First-principles data

[PET-OMat-S (machine-learned potential)] InGa3S6 (space group R3), neutral indium on the gallium site (InGa) (site 3 of 3), 30-atom cell, μi = μi(pure element): energy of formation = 0.07 eV
[DFT-PBE] LiNbO3-type MgSiO3, neutral silicon-site vacancy (VSi), 40-atom cell, μi = μi(pure element) (remark: doubtful: it includes the strain energy of another functional's geometry): energy of formation = 13.09 eV
[WC] Cd6S5Se (space group P3m1), neutral lithium interstitial (Li_i), 36-atom cell, μi = μi(pure element) (remark: doubtful: it includes the strain energy of another functional's geometry): energy of formation = -0.05 eV
[r2SCAN+D3(BJ)] Mg3Cd (space group P63/mmc), neutral C interstitial, 24-atom cell, Cd-rich (remark: doubtful: it includes the strain energy of another functional's geometry): energy of formation = 0.87 eV